Calculated properties

At the HSE06 on r²SCAN geometries level, an In atom (bonded to 5 O; 3.64 Å from the defect) at interstitial H (charge -1; as a hydroxyl; nearest metals Ga at 2.4 Å, In at 2.5 Å, In at 2.6 Å, In at 2.6 Å and In at 2.9 Å) in amorphous InGaO_x (In/Ga = 2/1) (remark: such values missed their lab check, which had only other elements; a learned potential made the glass; it may ionize in a larger cell; metals trap two of the electrons, and in HSE06 such forms are almost never as stable as charge +1) shows a quadrupole coupling C_Q of ¹¹⁵In of 240 MHz.